Simulation summary

When neutral potassium on the rubidium site in rubidium potassium thallium chloride RbKTl$_2$Cl$_4$ (space group P2/m) (relative to the pure elements, supercell of 32 atoms) is calculated with DFT (r2SCAN), the E_f is 0.0 eV.